First-principles data

| crystal | functional | spacing [Å] |
|---|---|---|
| Cu(111) in contact with monazite-structured LaPO4(010) | r2SCAN+rVV10 | 2.06 |
| Ru(0001) in contact with scheelite-structured HfGeO4(001) | r2SCAN+rVV10 | 1.49 |
| Pt(001) on LiGaO2(010) (β-NaFeO2 structure) | r2SCAN+rVV10 | 2.07 |
| AgMg(110) in contact with ZrO2(110) (polar orthorhombic hafnia type) | r2SCAN+rVV10 | 2.19 |
| Cu(111) in contact with scheelite-structured CaWO4(001) | r2SCAN+rVV10 | 2.26 |
| Sb(0001) on CeO2(111) (fluorite structure) | r2SCAN+rVV10 | 2.27 |
| Ag(001) in contact with fluorite-structured SrF2(111) | r2SCAN+rVV10 | 2.61 |
| Au(001) in contact with rock salt-structured MgO(001) | r2SCAN+rVV10 | 2.75 |